Computed values

gaseous GeMe2(NMe2), name: (dimethylamido)dimethylgermanium by ωB97M-V//ωB97X-D3(BJ) → Ge 4p AO contribution to the ionized MO (vertical ionization) 44 %, N 2p AO contribution to the ionized MO (vertical ionization) 20 %, Ge 4s AO contribution to the ionized MO (vertical ionization) 13 %, C 2p AO contribution to the ionized MO (vertical ionization) 9 %, H 1s AO contribution to the ionized MO (vertical ionization) 9 %, root-mean-square radius of the orbital emptied on vertical ionisation 2.0 Å
amorphous InGaZnO_x (In/Ga/Zn molar ratio 1/4/1), O atom (bonded to 1 In and 2 Ga at 1.81 to 2.10 Å), defect-free, quenched sample 1 by LAK on r2SCAN geometries (remark: such values missed their lab check; a learned potential made the glass) → ¹⁷O quadrupole coupling constant (C_Q) 5.27 MHz
gas-phase dissociative electron attachment e⁻ + ZrCl2(OEt) → ZrCl(OEt)⁻ + Cl by CCSD(T)//ωB97X-D3(BJ) (remark: not checked against measurements) → 0 K thermochemical threshold energy 4.24 eV
Si(100)-p(2×2) (clean, buckled dimers), surface Si atom (bonded to 3 Si, and to N of the adsorbate; 0.4 Å below the adsorbate-free surface's top heavy atom) beside intact adsorbed tBuNH2, coverage 0.85 per nm² by PBEsol ΔSCF on r2SCAN+rVV10 geometries → silicon 2p3/2 ionisation energy referred to the adsorbate-free surface's vacuum level after calibration against a single measured line 105.07 eV, Si 2p3/2 core-level shift with respect to the substrate line 0.73 eV
gas-phase ion-pair formation e⁻ + SnCl3(SMe) → SnCl3⁻ + SMe⁺ + e⁻ by B2GP-PLYP-D3(BJ)//ωB97X-D3(BJ) (remark: not checked against measurements) → 0 K thermochemical threshold energy 7.75 eV
electron-impact cracking of AlCl(AsH3) gas to AlCl⁺ + AsH3 + 2e⁻ by PBE0-D3(BJ)//ωB97X-D3(BJ) (remark: not checked against measurements) → 0 K thermochemical threshold energy 9.27 eV
added Li atom in organosilicate glass (SiCOH), methyl-to-silicon ratio 2:3, charge +1, mean over cells by r2SCAN (remark: the glass is a bond-switching model) → atoms-in-molecules charge of Li at the migration TS 0.93 e, total magnetic moment at the transition state of migration 0 μB, nearest-neighbour distance of Li at the migration saddle point 1.95 Å, strain energy of the glass at the transition state of migration 0.58 eV
ZrO2 (polar orthorhombic Pca2₁) doped with Tm on 12.5% of the cation sublattice and charge-balanced by vacancies on 3.12% of O sites, stress-free, one quasi-random Zr28Tm4O62 cell, single domain, axis 1 the long one and 3 along the polarization as counted from fluorite by r2SCAN (remark: not checked against measurements; the polar phase is strongly distorted) → C11 331 GPa, C22 382 GPa, C33 378 GPa, C23 130 GPa, C13 102 GPa, C12 129 GPa
amorphous InGaZnO_x (In/Ga/Zn molar ratio 2/3/1), O atom (bonded to 1 In and 2 Ga; to 1 In, 2 Ga and 1 Zn without the defect; 3.82 Å from the defect) at an O vacancy (charge +2; the missing O was bonded to 1 In and 2 Ga; nearest metals In at 2.2 Å, Ga at 2.2 Å, Ga at 2.3 Å, In at 3.4 Å and Zn at 3.4 Å) by HSE06 on r2SCAN geometries (remark: such values missed their lab check; a learned potential made the glass) → ¹⁷O quadrupole coupling constant (C_Q) 3.15 MHz
a free-standing (100) film of 6 cation layers cut from monoclinic (P21/c) ZrO2, at +3% biaxial strain, bare by PBEsol on r2SCAN+rVV10 geometries (remark: not checked against measurements) → specific surface energy (mean of both faces, relative to the equally strained crystal) 1.49 J/m2, energy relative to the unstrained bulk monoclinic (P21/c) phase 532.1 meV per cation, relative energy of the identically strained bulk counterpart (unstrained monoclinic P21/c bulk taken as zero) 77.0 meV per cation, abs. face-to-face vacuum-level offset 0.00 eV
amorphous Ga2O3, nearest metal to an H on metal at an O vacancy holding two H (charge +2) by LAK ΔSCF on r2SCAN geometries (remark: not checked against measurements; a learned potential made the glass) → 1σ width of the Ga 2p core-level shift (CLS) distribution for the 4 sites where that species is Ga 0.31 eV
unmodified cobalt (0001), ordered monolayer of the amine C8H19N (R-NH2 → RNH2*, R = octyl), 4.76 molecules per nm², 1 per cell by rev-vdW-DF2 (remark: this kind of calculation missed its lab check; such changes were mostly too negative) → change in work function after coating (Δφ) -2.98 eV
an O vacancy holding two H in amorphous In-Zn oxide (In:Zn = 2:1), mean over sites, Fermi level at the conduction band minimum, against ½O2 and ½H2 by DD-PBE0 (remark: a learned potential made the glass; not checked against measurements) → formation energy at charge +2 1.88 eV, formation energy at charge 0 3.38 eV
clean Ge(001)-2×1, reaction As (second layer) + Ge (top layer) → As (top layer) + Ge (second layer) (direct exchange between the top two layers; the two bonded atoms swap places directly, with no adatom or vacancy to help), 2.56 nm² cell by transition-state theory on rev-vdW-DF2//r2SCAN+rVV10 (remark: not checked against measurements) → log k (base 10, s⁻¹), 300 °C 4.1, log k (base 10, s⁻¹), 400 °C 5.5, log k (base 10, s⁻¹), 500 °C 6.5
TS3 (Hf(OH)2F-OHf(OH)3 + H3PO4, Hf–O cleavage path, HfO2 cluster model, aq.), 3 further explicit waters, etchant at 1 mol/L, a path on which the metal first binds the new group; at this point: Hf-O breaks by ωB97M-V/SMD//B3LYP-D4 → bond order (Wiberg) of the Hf–O linkage to the departing fragment 0.07, IAO net charge q(Hf) of the central atom 1.83 e, leaving-oxygen IAO charge -0.70 e
the gas-phase dissociative electron attachment e⁻ + CH2FCH=CH2 → CH2FCCH2 + H⁻, parent molecule: 3-fluoropropene by r2SCAN-D4//ωB97X-D3(BJ) (remark: not checked against measurements) → 0 K thermochemical threshold energy 3.71 eV
a-InGaZnO4 with OH coverage of 6.9 nm⁻², surface Zn atom (bonded to 4 O; 2.5 Å below the adsorbate-free surface's top heavy atom) beside the adsorbed product of the step O-AlMe2* + H2O → O-AlMe(OH)* + CH4 (earlier: AlMe3 monomer binds at O-H and loses Me as CH4), coverage 0.86 per nm² by HSE06 ΔSCF on r2SCAN+rVV10 geometries (remark: its lab check passed, but had no case like this; one small patch, and a learned potential made the glass; the surface is metastable, as it has a lower form; the product may have lower forms) → Zn 2p3/2 core-level shift with respect to the substrate line 0.14 eV
α-Al2O3 [#167], C-for-O substitution next to an O vacancy defect, charge 0, atom: C with 4 Al at 1.87 to 1.99 Å, part of the defect by HSE06 ΔSCF on r2SCAN geometries (remark: such values missed their lab check) → ΔEB(C 1s) relative to C_Al (q = +1) -12.34 eV
bare C54-TiSi2(001), reaction Hf(NMe2)4 → Hf(NMe2)3* + NMe2* (Hf(NMe2)4 = tetrakis(dimethylamido)hafnium), 1.57 nm² cell by r2SCAN+rVV10 (remark: this method missed its lab check on barriers; the slab has a lower form) → ΔE‡ (from the adsorbed state) 0.66 eV, saddle-point energy relative to the isolated reactants -2.82 eV
adlayer of RhCp on Rh(211), 1.78 nm² cell by optB88-vdW//rev-vdW-DF2 (remark: not checked against measurements) → E_form per adsorbate (mean, 0.6 nm⁻², reference states Rh(s), CH4(g), H2(g)) 4.10 eV, E_form per adsorbate (mean, 1.1 nm⁻², reference states Rh(s), CH4(g), H2(g)) 4.00 eV, E_form per adsorbate (mean, 1.7 nm⁻², reference states Rh(s), CH4(g), H2(g)) 4.15 eV, E_form per adsorbate (mean, 2.2 nm⁻², reference states Rh(s), CH4(g), H2(g)) 4.17 eV, E_form per adsorbate (mean, 2.8 nm⁻², reference states Rh(s), CH4(g), H2(g)) 4.25 eV, E_form per adsorbate (mean, 3.4 nm⁻², reference states Rh(s), CH4(g), H2(g)) 4.39 eV
LaAuSn [P63mc], r2SCAN structure by r2SCAN + Boltzmann transport with a constant mean free path (remark: not checked against measurements; its Fermi surface is small, so slight doping could change this greatly) → orbital contribution to the transverse MR ratio (3-axis avg., B·λ = 100 T·nm) 2.3 %, orbital contribution to the transverse MR ratio (3-axis avg., B·λ = 1000 T·nm) 99 %, ordinary (orbital) longitudinal magnetoresistance averaged over three axes at a field–mean-free-path product of 100 T nm 0.39 %, ordinary (orbital) longitudinal magnetoresistance averaged over three axes at a field–mean-free-path product of 1000 T nm 8.7 %
bare Cu(111) slab, HfCl4 adsorbed on a full inhibitor layer of hexafluoroacetylacetone (enol) (bound by Hhfac → C5HO2F6* + ½ H2; 2.7 per nm²), less one molecule per cell,, 1.48 nm² cell by r2SCAN+rVV10 → minimum interatomic distance between Cl of the adsorbed molecule and Cu of the substrate surface 2.37 Å, minimum interatomic distance between Hf of the adsorbed molecule and Cu of the substrate surface 2.78 Å, z-position of the precursor Hf relative to the top heavy atom of the undisturbed layer -2.5 Å, Bader net charge of the adsorbate -0.16 e
Al(111) + 1.2 F/nm² (adsorbed on the bare surface), 0.83 nm² cell by r2SCAN+rVV10 (remark: this method missed its lab check on level shifts) → φ 4.76 eV, work function change relative to the unmodified surface 0.57 eV
the gas-phase dissociative ionization e⁻ + InH2F → InHF + H⁺ + 2 e⁻ by ωB97M-V//ωB97X-D3(BJ) (remark: not checked against measurements) → 0 K thermochemical threshold energy 16.41 eV